Calculated properties

formula, symmetry, case, functional, result
AlIr, R-3m, -, LAK, average DOS within approximately ±0.4 eV of the Fermi level 0.477 states/eV per atom
Sc2AlN3, C2/m, -, B3LYP, theoretical band gap 2.00 eV
TiMo3N2(010) slab, Imm2, 8.4 Å thick layer, PBEsol, surface energy 2.20 J m-2
VMoGe4(010) slab, P2_1/m, 5.2 Å thick layer, r2SCAN, vacuum work function 4.61 eV